Calculated properties

At the PBEsol level, the (100) facet of ordered Cd₀.₈Hg₀.₂Te (I4̄) (20.5 Å film) shows an ionisation energy of 5.13 eV.